DFT-r2SCAN run on MgAuAg3 in C2/c, Li substituting for Mg, 1 in 6 finished: N(E) within ~0.4 eV of E_F = 0.254 states/eV per atom
DFT-PBEsol run on rock-salt NpS, V_{Np}⁰, 32-site supercell finished: N(E) within ~0.4 eV of E_F = 2.759 states/eV per atom, spin polarization ratio near the Fermi energy = 79.87 %, largest single-site spin moment (m_max) = 3.342 μ_B